Calculated properties

Crystal, Case, Method, Remark, ZPE correction to the forward barrier (H) [eV], "ZPE correction to E_a,fwd with D in place of H [eV]", ΔZPE of the reverse barrier with hydrogen [eV], "ΔE_ZPE,rev (D) [eV]", ZPE correction to the reaction energy (H) [eV], "Change in reaction energy due to zero-point energy, deuterated [eV]"
"dangling bond on a silicon atom with two Si and one O nearest neighbors, in the vicinity of the HfO2/Si(001) interface", "0.6 Å into the Si from interface 2, the lower (001) face of Si against HfO2, total charge 0, reaction: among the atoms of Si-F + H2O, a step that breaks Si-F, Hf-O, O-Hf, Hf-O and O-H and forms Si-O, O-Hf, O-H, Hf-F and Hf-O", DFT (r2SCAN), one path at one site in one model; a more direct path may be much lower; an end point may not be fully relaxed; the products have a lower arrangement; only H's modes are counted; not checked against measurements, -0.026, -0.018, 0.015, 0.010, -0.041, -0.029